When a neutral Cd monovacancy in trigonal Zn5CdMg2O8 (P3m1) (64-site supercell, all Δμ = 0 relative to the elemental phases) is calculated with HSE06 (remark: doubtful: it includes the strain energy of another functional's geometry), the ΔE_f is 5.0 eV.

When a neutral S vacancy (site 2 of 4) in Sn3PtS4Se4 (P1) (24-atom cell, from the pure elements) is calculated with HSE06+D3(BJ) (remark: doubtful: it includes the strain energy of another functional's geometry), the ΔE_f is 2.5 eV.

When a neutral F interstitial in SnSi7 (P21/m) (32-atom cell, Si-rich) is calculated with r2SCAN, the ΔE_f is -2.3 eV.

When a neutral Ti vacancy (next to 4 Ge and 6 Si) in Ti3TaGe2Si6 (C222) (48-atom cell, from the pure elements) is calculated with HSE06 (remark: doubtful: it includes the strain energy of another functional's geometry), the ΔE_f is 3.8 eV.

We ran PBEsol on a neutral H interstitial in tetragonal Sn2Sc5Sb (I4/mcm) (32-site supercell, all Δμ = 0 relative to the elemental phases) and found that its ΔE_f is -1.1 eV.

When a neutral Y monovacancy in rhombohedral Y2Mg9Sr (R-3m) (48-site supercell, all Δμ = 0 relative to the elemental phases) is calculated with PBEsol, the ΔE_f is 1.9 eV.

We ran N12 on a neutral Mg monovacancy (11-fold site) in hexagonal Zn4Mg6Sr (P-6m2) (33-site supercell, all Δμ = 0 relative to the elemental phases) (remark: doubtful: it includes the strain energy of another functional's geometry) and found that its ΔE_f is 1.3 eV.

We ran PBEsol on a neutral Te monovacancy (site 3 of 3) in monoclinic Pt2Hf2Se5Te3 (Pm) (24-site supercell, all Δμ = 0 relative to the elemental phases) (remark: doubtful: it includes the strain energy of another functional's geometry) and found that its ΔE_f is 1.6 eV.

When a neutral Ge-on-Au antisite in tetragonal Zn2AuCaGe (I4mm) (25-site supercell, all Δμ = 0 relative to the elemental phases) is calculated with HSE06 (remark: doubtful: it includes the strain energy of another functional's geometry), the ΔE_f is 0.4 eV.

We ran PET-OMat-S (machine-learned potential) on a neutral Hf-on-Rh antisite in tetragonal AuRhHf4 (P4/mmm) (24-site supercell, all Δμ = 0 relative to the elemental phases) and found that its ΔE_f is 3.4 eV.

When a neutral Cu interstitial in Ca2CuZn4Ge3 (P-4m2) (30-atom cell, from the pure elements) is calculated with HSE06 (remark: doubtful: it includes the strain energy of another functional's geometry), the ΔE_f is 1.1 eV.

When a neutral B vacancy (8-fold site) in ScMoB2 (Amm2) (28-atom cell, from the pure elements) is calculated with r2SCAN, the ΔE_f is 2.7 eV.